Simulation summary

atomic H on Mo(321) pre-covered by ethylbenzene at 1.2 molecules/nm², 1.67 nm² cell, PhEt: ethylbenzene
functional: r2SCAN+rVV10//rev-vdW-DF2
remark: the same calculation in rev-vdW-DF2 missed its lab check on clean surfaces; the clean surface's cell may differ in width
change in E_ads with respect to the pristine surface (positive = less strongly bound): -0.03 eV

monoclinic ZrO2 (P21/c), F on O's site next to Ga on Zr's site, charge +1, spin 1/2, on the O site with 3 Zr at a mean 2.09 Å, about C1 symmetry, nucleus: O with 1 Ga at 1.90 Å and 2 Zr at 2.10 to 2.15 Å, 2.67 Å from the atom with the most spin
functional: PBEsol on HSE06 geometries
remark: a lower, rearranged state exists
¹⁷O hyperfine coupling (Axx + Ayy + Azz)/3: -5.54 MHz
¹⁷O dipolar hyperfine coupling T (A∥ = a_iso + 2T): -13.8 MHz
electric quadrupole interaction constant eQV_zz/h of O-17: -2.65 MHz
site spin magnetisation (Voronoi-cell integration): 0.087 electrons

migration of bismuth in the plane of the coincidence interface between Cu(111) and the N-terminated (111) face of TiN, lattices matched 4:3 by surface cells, in-plane rotation 30°, TiN lattice strained to fit by -2.4% and -2.4%
functional: RPBE
remark: the same calculation in r2SCAN missed its lab check; an idealized interface
Q ∥ [-101] (incl. any defect formation): 1.09 eV
Q ∥ [1-21] (incl. any defect formation): 1.09 eV
activation energy in the easiest direction minus the bulk value: -0.17 eV
effective boundary activation energy with segregation, Qgb + E_seg, minus the bulk activation energy (lowest-Q direction): -0.51 eV

Si3H8* → SiH3SiH2SiH2* + H* on F-precovered, Si-terminated tetragonal MoSi2(112) (14.5 F/nm²), periodic surface cell of 1.24 square nanometres
functional: harmonic transition-state theory on rev-vdW-DF2
remark: this method missed its lab check on clean surfaces' barriers; the layer has a lower arrangement that the search missed; the barrier may be far too high, as the path may not begin at the reactant's lowest pose; the surface itself rearranges; counts from the reactant's rearranged layer; the top may be too high, as its layer is in a higher form than the reactant's; may include a further rebuilding of the surface
log10 of the reactive sticking probability at 300 °C, assuming no blocking by the layer: -15.0

gaseous GaMe(CF3), name: methyl(trifluoromethyl)gallium
functional: binary-encounter-Bethe (BEB) theory on G0W0 levels//ωB97X-D3(BJ)
remark: not checked against measurements
Maxwellian electron-impact ionization rate coefficient at Te = 2 eV: 2.6e-16 m³/s
Maxwellian electron-impact ionization rate coefficient at Te = 3 eV: 1.8e-15 m³/s
Maxwellian electron-impact ionization rate coefficient at Te = 5 eV: 1.2e-14 m³/s
Maxwellian electron-impact ionization rate coefficient at Te = 10 eV: 6.5e-14 m³/s

gas-phase abstraction from SiH(CH3)3 by NH2 to form Si(CH3)3 and NH3
functional: transition-state theory with Eckart tunneling on CCSD(T)//ωB97X-D3(BJ)
remark: this method's rates of abstraction were about tenfold off measurements
log₁₀ of the rate coefficient in cm³ molecule⁻¹ s⁻¹ at 100 °C in the high-pressure limit: -15.0
log₁₀ of the rate coefficient in cm³ molecule⁻¹ s⁻¹ at 200 °C in the high-pressure limit: -14.4
log₁₀ of the rate coefficient in cm³ molecule⁻¹ s⁻¹ at 300 °C in the high-pressure limit: -13.9
log₁₀ of the rate coefficient in cm³ molecule⁻¹ s⁻¹ at 400 °C in the high-pressure limit: -13.6

C (Fd-3m, cubic), defect pair of Sn on a lattice site and Be on a lattice site, charge -1, spin 1/2, about C3v symmetry, nucleus: C with 4 C at 1.52 to 1.54 Å, 3.51 Å from the atom with the most spin, mean of 3 alike
functional: r2SCAN on HSE06 geometries
remark: in a test radical the isotropic part was over 25% off the all-electron value
isotropic ¹³C hyperfine coupling constant: 39.4 MHz
b(¹³C) (where A∥ = a + 2b): 2.63 MHz

wurtzite InN, Pd at the In position, using elemental reference phases for the atomic chemical potentials
functional: r2SCAN with HSE06 band edges
remark: an unsure finite-size correction; a lower state may be missing; not checked against measurements
energy of defect formation with the Fermi level at the gap centre: 3.41 eV
favored charge state for the Fermi level at the gap center: 3 e

α-BeO, interstitial N, defect charge of -1
functional: DFT-PBEsol
shortest N–O interatomic distance: 1.41 Å
k_stretch(N–O) for the nearest O: 33.5 eV/Å²
N-Be bond length (2 nearest Be atoms): 1.58 Å
N–Be bond-stretching force constant (2 nearest Be neighbours): 15.5 eV/Å²
distance between N and its 3rd closest Be neighbor: 1.69 Å
N–Be stretching force constant for the 3rd nearest Be atom: 7.3 eV/Å²

fluorinated (-111) facet of m-HfO2 (θ_F = 18.3 nm⁻²), surface Hf atom (bonded to 4 F and O, and to O and C of the adsorbate; 0.2 Å below the adsorbate-free surface's top heavy atom) beside intact adsorbed AlMe2(OiPr), coverage = 0.76/nm2
functional: HSE06 ΔSCF on r2SCAN+rVV10 geometries
remark: its lab check passed, but had no case like this; the surface is metastable, as it has a lower form; its calibration, in a metal, may not carry over; a bond of the surface opens; less sure, as electrons probably drifted into a level that the hole pulls down; less sure for a transition metal in a compound
EB(Hf 4f7/2) (adsorbate-free surface E_vac = 0, calibrated to one experimental line): 25.15 eV

CHC adlayer on the Al/Cu-terminated (001) surface of η2-CuAl (axis setting b < c < a), periodic surface cell of 1.23 square nanometres
functional: rev-vdW-DF2
remark: not checked against measurements
mean reaction energy per adsorbate for forming the adlayer from CH4(g) and H2(g), at 0.8 nm⁻²: 3.58 eV

nickel silicide (Ni2Si) (Pnma, orthorhombic), vacancy-assisted Al migration, at a Ni lattice site with a paired Ni vacancy, cell axes ordered b < a < c
functional: RPBE on r2SCAN geometries
remark: the same calculation in r2SCAN missed its lab check
diffusion activation energy at constant vacancy concentration: 1.05 eV

the gas-phase insertion Pt(CH3)3Cp + SiCl2 → Pt(SiCl2CH3)(CH3)2Cp
functional: ωB97X-D3(BJ)
Hirshfeld partial charge on Pt in the reaction product: 0.40 e
Hirshfeld partial charge on Si in the reaction product: 0.25 e

zinc-blende GaAs, defect pair of interstitial H and O at the As position, charge 0, C3v symmetry, local vibrational mode: the 2nd highest of 4, shared by the defect's O and H, 2-fold degenerate
functional: HSE06 at r2SCAN's lattice
remark: the cell may be too small
harmonic wavenumber for a supercell of 64 lattice sites with single-k-point sampling: 447 cm⁻¹

α-cristobalite SiO2(101) slab bearing 4.9 single silanols (≡Si-OH) per square nanometer of surface, band of the bend of CH bonded to two C and Hf (mixed with the C-C stretch of CH bonded to two C and Hf; the 2nd highest in wavenumber of 5 such; 2 modes per cell) at the reacting site before the step O-Hf(C5H5)(OH)2* + H2O → O-Hf(OH)3* + CpH (earlier: HfCp(NMe2)3 binds at O-H and loses NMe2 as HNMe2, then H2O replaces the grafted group's NMe2 with OH, releasing HNMe2 (twice)), slab model with a cell area of 1.6 nm²
functional: DFT-PBEsol
remark: such values missed their lab check in r2SCAN+rVV10
intensity-weighted mean harmonic frequency: 1047 cm⁻¹

Si2CN4 (Aea2, orthorhombic), K at the Si position
functional: DD-RSH-CAM
zero-phonon line energy E_ZPL for capture of a hole by the defect with charge -3: 3.81 eV
lattice reorganization energy λ (h⁺ capture, initial q = -3): 1.03 eV
⟨ħω⟩ (h⁺ capture, initial q = -3): 107 meV
classical barrier height Eb for nonradiative h⁺ capture at q = -3: 1.89 eV
free-to-bound emission peak (radiative hole capture, initial q = -3): 2.79 eV
luminescence band width at 300 K for capture of a hole by the defect with charge -3: 0.79 eV